compound  symmetry  method  result
La₄IrAu₂  #12  r2SCAN  5d-projected local density of states at the Fermi level per eV per lanthanum atom 1.07; 4f-projected local density of states at the Fermi level per eV per lanthanum atom 0.10; 5d-projected local density of states at the Fermi level per eV per iridium atom 0.14; 5d-projected local density of states at the Fermi level per eV per gold atom 0.061
Zr₂PdZn  #123  r2SCAN  4d-projected local density of states at the Fermi level per eV per zirconium atom 1.16; 4d-projected local density of states at the Fermi level per eV per palladium atom 0.37; 3d-projected local density of states at the Fermi level per eV per zinc atom 0.012